Simulation summary

Compound  Space group  Functional  Net moment [μB per atom]
CrHfN2  #187  PBE  0.48
Ba2CuTeO6  I4/mmm  PBEsol  0.09